Calculated properties

compound, symmetry, functional, result
Co₂NdGe₂, I4/mmm, r2SCAN meta-GGA, electric field gradient Vzz at Co -2.63 ×10²¹ V/m²; electric field gradient asymmetry η at the cobalt nucleus 0.98; magnitude of the Co quadrupole coupling constant 26.7 MHz; highest zero-field quadrupole resonance frequency of the Co nuclei 5.13 MHz; electric field gradient Vzz at Ge 9.26 ×10²¹ V/m²; electric field gradient asymmetry η at the germanium nucleus 0.07
Ag₂Rb₃HP₄O₁₄, P1̄, r2SCAN meta-GGA, electric field gradient Vzz at Ag -5.58 ×10²¹ V/m²; electric field gradient asymmetry η at the silver nucleus 0.61; electric field gradient Vzz at H 0.48 ×10²¹ V/m²; electric field gradient asymmetry η at the hydrogen nucleus 0.36; magnitude of the H quadrupole coupling constant 0.033 MHz; highest zero-field quadrupole resonance frequency of the H nuclei 0.028 MHz
La2InBi5, Cmmm, r2SCAN+rVV10, electric field gradient Vzz at La -2.09 ×10²¹ V/m²; electric field gradient asymmetry η at the lanthanum nucleus 0.12; magnitude of the La quadrupole coupling constant 10.4 MHz; highest zero-field quadrupole resonance frequency of the La nuclei 2.23 MHz; electric field gradient Vzz at In 4.39 ×10²¹ V/m²; electric field gradient asymmetry η at the indium nucleus 0.67
MnP₂O₇, P6₃/m, r2SCAN+U, electric field gradient Vzz at Mn -0.65 ×10²¹ V/m²; electric field gradient asymmetry η at the manganese nucleus 0.00; magnitude of the Mn quadrupole coupling constant 5.16 MHz; highest zero-field quadrupole resonance frequency of the Mn nuclei 1.55 MHz; electric field gradient Vzz at P 4.82 ×10²¹ V/m²; electric field gradient asymmetry η at the phosphorus nucleus 0.00
ReCs₂Cl₅F, I4mm, r2SCAN+rVV10, electric field gradient Vzz at Cs 3.54 ×10²¹ V/m²; electric field gradient asymmetry η at the cesium nucleus 0.02; magnitude of the Cs quadrupole coupling constant 0.294 MHz; highest zero-field quadrupole resonance frequency of the Cs nuclei 0.063 MHz; electric field gradient Vzz at Re -8.68 ×10²¹ V/m²; electric field gradient asymmetry η at the rhenium nucleus 0.00
PtSr₂P, P2₁/m, r2SCAN+rVV10, electric field gradient Vzz at P -2.94 ×10²¹ V/m²; electric field gradient asymmetry η at the phosphorus nucleus 0.27
SnY₆P₃S₂, C2/m, r2SCAN meta-GGA, electric field gradient Vzz at Sn 10.7 ×10²¹ V/m²; electric field gradient asymmetry η at the tin nucleus 0.33; electric field gradient Vzz at S -0.81 ×10²¹ V/m²; electric field gradient asymmetry η at the sulfur nucleus 0.30; magnitude of the S quadrupole coupling constant 1.36 MHz; highest zero-field quadrupole resonance frequency of the S nuclei 0.688 MHz
Co₄ScB, P6/mmm, r2SCAN meta-GGA, electric field gradient Vzz at B -0.66 ×10²¹ V/m²; electric field gradient asymmetry η at the boron nucleus 0.00; magnitude of the B quadrupole coupling constant 0.644 MHz; highest zero-field quadrupole resonance frequency of the B nuclei 0.322 MHz